Computed values

We ran RPBE//r²SCAN+rVV10 on the reaction H2O(g) → O(surface) + H2(g) on O-covered Cu(110) at a coverage of 2.8 O atoms/nm², starting from the clean surface (0.72 nm^2 surface supercell) (remark: r2SCAN+rVV10 missed its lab check; a rebuilt layer, which a real surface needn't reach) and found that its mean differential reaction energy over the range from zero to this coverage is 0.95 eV.

We ran RPBE//r²SCAN+rVV10 on the reaction O(surface) + 2 HCl(g) → 2 Cl(surface) + H2O(g) on initially bare monoclinic ZrO2(-111), after replacing 3.0 O per nm² by 2 Cl each (1.33 nm² cell) (remark: not checked against measurements) and found that its mean differential reaction energy over the range from zero to this coverage is -0.83 eV and its average ΔE of reaction over the coverage range from 1.5 per nm² to the present coverage is -0.40 eV.

When the reaction OH(surface) + HBr(g) → Br(surface) + H2O(g) on rearranged OH-bearing amorphous InGaZnO₄ slab with 1.7 Br atoms per nm² in place of OH (1.16 nm^2 surface supercell) is calculated with (RPA+rSE)@PBEsol//r²SCAN+rVV10 (remark: not checked against measurements; one patch of a glass that a learned potential made), the mean differential reaction energy over the range from zero to this coverage is -0.83 eV.

We ran HSE06//r²SCAN+rVV10 on the reaction NH2(surface) + HF(g) → F(surface) + NH3(g) on rearranged form of amorphous Si3N4 with NH2 and NH, after replacing 2.6 NH2 per nm² by F (1.16 nm² cell) (remark: not checked against measurements; its edge-sharing tetrahedra may be unusually reactive; one patch of a glass that a learned potential made) and found that its mean differential reaction energy over the range from zero to this coverage is -1.01 eV and its average ΔE of reaction over the coverage range from 1.7 per nm² to the present coverage is -0.90 eV.

When the reaction O(surface) + 2 HF(g) → 2 F(surface) + H2O(g) on rearranged form of bare monoclinic HfO2(001), after replacing 11.4 O per nm² by 2 F each (1.05 nm² cell) is calculated with rev-vdW-DF2//r²SCAN+rVV10 (remark: not checked against measurements; a rebuilt layer, which a real surface needn't reach), the mean differential reaction energy over the range from zero to this coverage is -1.71 eV and the average ΔE of reaction over the coverage range from 8.5 per nm² to the present coverage is -1.24 eV.

When the reaction O(surface) + 2 HCl(g) → 2 Cl(surface) + H2O(g) on pristine rutile SnO₂(110) after substitution of 2 Cl for each of 1.6 O/nm² (1.29 nm^2 surface supercell) is calculated with RPA@PBEsol//r²SCAN+rVV10 (remark: not checked against measurements; sensitive to the slab's thickness), the mean differential reaction energy over the range from zero to this coverage is -2.13 eV.

When the reaction HCl(g) → Cl(surface) + 1/2 H2(g) on TiN(111), with a full layer of O in the places of the next N, after adsorbing 19.4 Cl per nm² (0.93 nm^2 surface supercell) is calculated with r²SCAN+rVV10 (remark: not checked against measurements; a rebuilt layer, which a real surface needn't reach), the mean differential reaction energy over the range from zero to this coverage is -0.34 eV.

When the reaction NH2(surface) + HBr(g) → Br(surface) + NH3(g) on AlN (0001) face bearing NH₃ on one in four first-layer Al atoms and NH₂ on all the others, once Br has displaced 1.0 NH₂/nm² (1.00 nm^2 surface supercell) is calculated with r²SCAN+rVV10 (remark: not checked against measurements; the polar slab has an unscreened field), the mean differential reaction energy over the range from zero to this coverage is -0.94 eV.